According to r2SCAN+D3(BJ)-ATM, GaCuC4P3N (space group R3m, #160) has a calculated band gap of 3.06 eV.